First-principles data

* TiWO5 (Pmn21): PBE (remark: without LO-TO splitting) maximum zone-center phonon frequency (no LO-TO splitting) 956 cm-1
* La2GaAlO6 (I4/m): PBEsol (remark: without LO-TO splitting) maximum zone-center phonon frequency (no LO-TO splitting) 740 cm-1
* PtPdSi2 (P21/m): PBE (remark: without LO-TO splitting) maximum zone-center phonon frequency (no LO-TO splitting) 379 cm-1
* rhombohedral SrPtZnGa (#160): PET-OMat-S (machine-learned potential) (remark: without LO-TO splitting) maximum zone-center phonon frequency (no LO-TO splitting) 193 cm-1
* TaNb5N6 (P-62m): MACE-MPA-0 (machine-learned potential) (remark: without LO-TO splitting) maximum zone-center phonon frequency (no LO-TO splitting) 597 cm-1
* monoclinic PtGeO3 (#9): MACE-MPA-0 (machine-learned potential) (remark: without LO-TO splitting) maximum zone-center phonon frequency (no LO-TO splitting) 614 cm-1
* trigonal ordered Hg0.5Zn0.5S (#156): PET-MAD-S 1.6 (machine-learned potential) (remark: without LO-TO splitting) maximum zone-center phonon frequency (no LO-TO splitting) 323 cm-1
* trigonal Ga3AlIn2N6 (#157): PET-MAD-S 1.6 (machine-learned potential) (remark: without LO-TO splitting) maximum zone-center phonon frequency (no LO-TO splitting) 741 cm-1
* monoclinic Li2ScBiS4 (#12): PBEsol (remark: without LO-TO splitting) maximum zone-center phonon frequency (no LO-TO splitting) 314 cm-1
* rhombohedral PtAgCu3 (#160): PBE (remark: without LO-TO splitting) maximum zone-center phonon frequency (no LO-TO splitting) 238 cm-1
* tetragonal Fe2PBr (#99): PBE+D3(BJ) (remark: without LO-TO splitting) maximum zone-center phonon frequency (no LO-TO splitting) 360 cm-1
* orthorhombic HfSnS4 (#74): MACE-MPA-0 (machine-learned potential) (remark: without LO-TO splitting) maximum zone-center phonon frequency (no LO-TO splitting) 325 cm-1
* MgZnCl4 (C2/m): LDA (remark: without LO-TO splitting) maximum zone-center phonon frequency (no LO-TO splitting) 350 cm-1
* monoclinic W3Ge2Si4 (#12): PET-OMat-S (machine-learned potential) (remark: without LO-TO splitting) maximum zone-center phonon frequency (no LO-TO splitting) 408 cm-1
* Ru2Ni2Cu (C2/m): PET-OMat-S (machine-learned potential) (remark: without LO-TO splitting) maximum zone-center phonon frequency (no LO-TO splitting) 258 cm-1
* rhombohedral CoCu (#166): PET-OMat-S (machine-learned potential) (remark: without LO-TO splitting) maximum zone-center phonon frequency (no LO-TO splitting) 270 cm-1